DFT results

r2SCAN with HSE06 band edges gives Cr on Si's site in alpha-Si3N4 (space group P31c) (on the 6c site with 4 N neighbours at a mean 1.74 Å, in the growth that favours it most, with chemical potentials relative to the elements of -0.72 eV for Cr and -1.6 eV for Si) (remark: not checked against measurements) an E_f(q = +2, E_F = E_VBM) of 0.68 eV, an E_f(q = +1, E_F = E_VBM) of 0.77 eV, an E_f(q = 0, E_F = E_VBM) of 1.66 eV, an E_f(q = -1, E_F = E_VBM) of 5.05 eV and a formation energy with the Fermi level at midgap of 1.66 eV. r2SCAN with HSE06 band edges gives Sn_Ta in B-tantalum(V) oxide (best-case growth conditions for incorporation, μ_Sn = -3.41 eV and μ_Ta = -8.07 eV with the elemental standard states as zero) (remark: not checked against measurements) an E_f(q = 0, E_F = E_VBM) of 2.19 eV, an E_f(q = -1, E_F = E_VBM) of 3.12 eV and a formation energy with the Fermi level at midgap of 0.75 eV. r2SCAN with HSE06 band edges gives Na on Li's site in ferroelectric LiNbO3 (space group R3c) (in the growth that favours it most, with chemical potentials relative to the elements of -2.69 eV for Na and -2.97 eV for Li) (remark: not checked against measurements) an E_f(q = +4, E_F = E_VBM) of -3.23 eV, an E_f(q = +3, E_F = E_VBM) of -2.37 eV, an E_f(q = 0, E_F = E_VBM) of 0.43 eV and a formation energy with the Fermi level at midgap of 0.43 eV. r2SCAN with HSE06 band edges gives Ti_i in wurtzite gallium(III) nitride (at the chemical-potential limit giving the lowest formation energy, Δμ(Ti) = -2.6 eV (elemental reference)) (remark: a lower state may be missing; not checked against measurements) an E_f(q = +2, E_F = E_VBM) of 3.04 eV and an E_f(q = +1, E_F = E_VBM) of 6.08 eV. HSE06 predicts that As_i in Al7BN8 (space group Cm, monoclinic) (ordered alloy, chemical potentials referenced to the elemental phases) (remark: a lower state may be missing; not checked against measurements) has an E_f(q = -1, E_F = E_VBM) of 9.12 eV, an E_f(q = -2, E_F = E_VBM) of 13.42 eV and an E_f(q = -3, E_F = E_VBM) of 18.25 eV. r2SCAN with HSE06 band edges gives As_F in calcium fluoride (space group Fm-3m, cubic) (best-case growth conditions for incorporation, μ_As = -0.06 eV and μ_F = -5.12 eV with the elemental standard states as zero) (remark: not checked against measurements) an E_f(q = +2, E_F = E_VBM) of -4.64 eV, an E_f(q = +1, E_F = E_VBM) of 0.42 eV, an E_f(q = 0, E_F = E_VBM) of 5.91 eV, an E_f(q = -1, E_F = E_VBM) of 11.89 eV, an E_f(q = -2, E_F = E_VBM) of 18.82 eV and a formation energy with the Fermi level at midgap of 4.80 eV. HSE06 predicts that Cr_i in cubic boron nitride (Δμ_i = 0 for all elements, relative to the elemental phases) (remark: a lower state may be missing; a hybrid suits this metal reservoir poorly; not checked against measurements) has an E_f(q = -2, E_F = E_VBM) of 24.80 eV. r2SCAN+rVV10 with HSE06 band edges gives Nb on Mo's site in 2H-MoS2 (space group P63/mmc) (in the growth that favours it most, with chemical potentials relative to the elements of -3.17 eV for Nb and -2.47 eV for Mo) (remark: not checked against measurements) an E_f(q = -1, E_F = E_VBM) of 0.25 eV and a formation energy with the Fermi level at midgap of -0.49 eV. r2SCAN with HSE06 band edges gives W_i in ordered Ga0.125Al0.875N (space group Cm, monoclinic) (chemically ordered alloy, growth conditions giving the lowest formation energy, Δμ(W) = 0 eV with respect to elemental W) (remark: a lower state may be missing; not checked against measurements) an E_f(q = +2, E_F = E_VBM) of 4.91 eV, an E_f(q = +1, E_F = E_VBM) of 7.78 eV, an E_f(q = 0, E_F = E_VBM) of 11.58 eV, an E_f(q = -1, E_F = E_VBM) of 16.65 eV, an E_f(q = -2, E_F = E_VBM) of 21.83 eV and a formation energy with the Fermi level at midgap of 10.14 eV. r2SCAN with HSE06 band edges gives W_Al in ordered In0.125Al0.875N (space group Cm, monoclinic) (at the 4b lattice site of an ordered alloy, with 4 nitrogen neighbours averaging 1.90 Å from the site, tungsten at a chemical potential of -1.09 eV and aluminum at -3.06 eV, taking the pure elements as zero) (remark: not checked against measurements) an E_f(q = +2, E_F = E_VBM) of -1.93 eV, an E_f(q = +1, E_F = E_VBM) of 0.35 eV, an E_f(q = 0, E_F = E_VBM) of 4.06 eV, an E_f(q = -1, E_F = E_VBM) of 8.52 eV and a formation energy with the Fermi level at midgap of 2.60 eV. r2SCAN with HSE06 band edges predicts that Fe_Al in α-aluminium oxide (space group R-3c, rhombohedral) (best-case growth conditions for incorporation, μ_Fe = -0.74 eV and μ_Al = -4.77 eV with the elemental standard states as zero) (remark: an unsure finite-size correction; not checked against measurements) has an E_f(q = -3, E_F = E_VBM) of 21.17 eV. r2SCAN with HSE06 band edges predicts that Re_La in A-type lanthanum(III) oxide (best-case growth conditions for incorporation, μ_Re = 0 eV and μ_La = -4.58 eV with the elemental standard states as zero) (remark: not checked against measurements) has an E_f(q = -2, E_F = E_VBM) of 11.04 eV, an E_f(q = -3, E_F = E_VBM) of 15.87 eV and a formation energy with the Fermi level at midgap of 2.26 eV. r2SCAN with HSE06 band edges predicts that Cu_i in cubic diamond (carbon) (at the chemical-potential limit giving the lowest formation energy, Δμ(Cu) = 0 eV (elemental reference)) (remark: a lower state may be missing; not checked against measurements) has an E_f(q = +1, E_F = E_VBM) of 14.41 eV, an E_f(q = 0, E_F = E_VBM) of 17.58 eV, an E_f(q = -2, E_F = E_VBM) of 26.28 eV and a formation energy with the Fermi level at midgap of 17.06 eV. r2SCAN+rVV10 with HSE06 band edges gives interstitial Cr in alpha-GeSe (space group Pnma) (in the growth that favours it most, with chemical potentials relative to the elements of -1.56 eV for Cr) (remark: a lower state may be missing; not checked against measurements) an E_f(q = +3, E_F = E_VBM) of 1.50 eV, an E_f(q = +2, E_F = E_VBM) of 1.44 eV, an E_f(q = +1, E_F = E_VBM) of 1.98 eV, an E_f(q = 0, E_F = E_VBM) of 2.96 eV and a formation energy with the Fermi level at midgap of 2.65 eV. r2SCAN+rVV10 with HSE06 band edges predicts that Na_Al in ordered In0.75Al0.25As (space group P-43m, cubic) (chemically ordered alloy, growth conditions giving the lowest formation energy, Δμ(Na) = -0.9 eV, Δμ(Al) = -1.09 eV with respect to elemental Na and Al) (remark: not checked against measurements) has an E_f(q = 0, E_F = E_VBM) of 2.53 eV and an E_f(q = -2, E_F = E_VBM) of 3.24 eV. r2SCAN+rVV10 with HSE06 band edges + a hydrogenic model with r2SCAN's band mass gives B_Sb in zinc-blende aluminum antimonide (best-case growth conditions for incorporation, μ_B = -0.1 eV and μ_Sb = -0.48 eV with the elemental standard states as zero) (remark: not checked against measurements) an E_f(q = 0, E_F = E_VBM) of 3.20 eV and an E_f(q = -1, E_F = E_VBM) of 3.25 eV. r2SCAN with HSE06 band edges + a hydrogenic model with r2SCAN's band mass gives Ag_i in cassiterite (stannic oxide) (at the chemical-potential limit giving the lowest formation energy, Δμ(Ag) = 0 eV (elemental reference)) (remark: a lower state may be missing; not checked against measurements) an E_f(q = 0, E_F = E_VBM) of 4.62 eV. r2SCAN with HSE06 band edges gives B_As in zinc-blende aluminum arsenide (best-case growth conditions for incorporation, μ_B = -0.09 eV and μ_As = -1.25 eV with the elemental standard states as zero) (remark: not checked against measurements) an E_f(q = 0, E_F = E_VBM) of 3.19 eV, an E_f(q = -2, E_F = E_VBM) of 4.33 eV and a formation energy with the Fermi level at midgap of 2.24 eV. r2SCAN with HSE06 band edges predicts that Pb_Bi in Aurivillius-phase SBT (space group Cmc2_1, orthorhombic) (best-case growth conditions for incorporation, μ_Pb = -1.39 eV and μ_Bi = -1.67 eV with the elemental standard states as zero) (remark: not checked against measurements) has an E_f(q = -1, E_F = E_VBM) of 2.18 eV and a formation energy with the Fermi level at midgap of 0.29 eV. r2SCAN with HSE06 band edges gives Br_Si in silicon-I (best-case growth conditions for incorporation, μ_Br = -1.15 eV and μ_Si = 0 eV with the elemental standard states as zero) (remark: the defect may not keep this charge in a larger cell; not checked against measurements) an E_f(q = +3, E_F = E_VBM) of 3.66 eV. HSE06 gives Zn_C in 4H-silicon carbide (substitution at the 2b Wyckoff site, 4-fold coordinated by silicon, mean distance 1.88 Å, chemical potentials set to those of the pure elements) (remark: not checked against measurements) an E_f(q = 0, E_F = E_VBM) of 7.61 eV, an E_f(q = -1, E_F = E_VBM) of 9.87 eV and an E_f(q = -2, E_F = E_VBM) of 12.62 eV. HSE06 gives Ni on Zr's site in monoclinic ZrO2 (space group P21/c) (with the pure elements as reservoirs) (remark: a hybrid suits this metal reservoir poorly; not checked against measurements) an E_f(q = -3, E_F = E_VBM) of 18.47 eV. r2SCAN+rVV10 with HSE06 band edges predicts that Ir on In's site in zinc-blende InP (space group F-43m) (in the growth that favours it most, with chemical potentials relative to the elements of -1.09 eV for Ir and -0.02 eV for In) (remark: not checked against measurements) has an E_f(q = +2, E_F = E_VBM) of 2.05 eV, an E_f(q = +1, E_F = E_VBM) of 2.37 eV, an E_f(q = 0, E_F = E_VBM) of 3.15 eV, an E_f(q = -1, E_F = E_VBM) of 4.23 eV, an E_f(q = -2, E_F = E_VBM) of 5.88 eV and an E_f(q = -3, E_F = E_VBM) of 8.01 eV. r2SCAN with HSE06 band edges gives C_F in trigonal yttrium oxyfluoride (best-case growth conditions for incorporation, μ_C = 0 eV and μ_F = -5.77 eV with the elemental standard states as zero) (remark: not checked against measurements) an E_f(q = +3, E_F = E_VBM) of -4.91 eV, an E_f(q = +2, E_F = E_VBM) of -1.73 eV, an E_f(q = +1, E_F = E_VBM) of 1.34 eV, an E_f(q = 0, E_F = E_VBM) of 5.35 eV, an E_f(q = -1, E_F = E_VBM) of 8.99 eV and an E_f(q = -2, E_F = E_VBM) of 13.40 eV. r2SCAN with HSE06 band edges gives Ru_i in wurtzite aluminum nitride (space group P6_3mc, hexagonal) (at the chemical-potential limit giving the lowest formation energy, Δμ(Ru) = 0 eV (elemental reference)) (remark: a lower state may be missing; not converged with the cell's size; not checked against measurements) an E_f(q = -2, E_F = E_VBM) of 18.75 eV. r2SCAN with HSE06 band edges + a polaron self-interaction correction predicts that Hf_Si in sinoite (disilicon dinitride oxide) (best-case growth conditions for incorporation, μ_Hf = -2.08 eV and μ_Si = 0 eV with the elemental standard states as zero) (remark: not converged with the cell's size; not checked against measurements) has an E_f(q = +1, E_F = E_VBM) of 1.84 eV. HSE06 predicts that F_i in ordered Hf0.5Zr0.5O2 (space group Cmmm, orthorhombic) (Δμ_i = 0 for all elements, relative to the elemental phases) (remark: a lower state may be missing; the guest may have taken a host atom's site; not checked against measurements) has an E_f(q = +1, E_F = E_VBM) of -2.23 eV. r2SCAN with HSE06 band edges gives Rh_Hf in m-hafnium dioxide (best-case growth conditions for incorporation, μ_Rh = -0.32 eV and μ_Hf = -8.85 eV with the elemental standard states as zero) (remark: a lower state may be missing; not checked against measurements) an E_f(q = +3, E_F = E_VBM) of -0.01 eV. r2SCAN with HSE06 band edges predicts that Co_B in cubic boron arsenide (space group F-43m, cubic) (best-case growth conditions for incorporation, μ_Co = -1.16 eV and μ_B = -0.24 eV with the elemental standard states as zero) (remark: the defect may not keep this charge in a larger cell; not checked against measurements) has an E_f(q = +2, E_F = E_VBM) of 3.18 eV. r2SCAN with HSE06 band edges gives H_i in indium gallium zinc oxide (space group R3m, rhombohedral) (at the chemical-potential limit giving the lowest formation energy, Δμ(H) = -0.71 eV (elemental reference)) (remark: a lower state may be missing; not checked against measurements) an E_f(q = +1, E_F = E_VBM) of -1.62 eV and a formation energy with the Fermi level at midgap of -0.11 eV. r2SCAN with HSE06 band edges predicts that La on Zn's site in Zn2SnO4 (space group P4122) (on the 4c site with 4 O neighbours at a mean 1.99 Å, in the growth that favours it most, with chemical potentials relative to the elements of -5.63 eV for La and -0.48 eV for Zn) (remark: not converged with the cell's size; not checked against measurements) has an E_f(q = +1, E_F = E_VBM) of -1.43 eV and a formation energy with the Fermi level at midgap of 0.20 eV. r2SCAN+rVV10 with HSE06 band edges + a hydrogenic model with r2SCAN's band mass predicts that Sb on Te's site in trigonal Te (space group P3121) (in the growth that favours it most, with chemical potentials relative to the elements of -0.33 eV for Sb and 0 eV for Te) (remark: an unsure finite-size correction; not checked against measurements) has an E_f(q = 0, E_F = E_VBM) of 0.78 eV.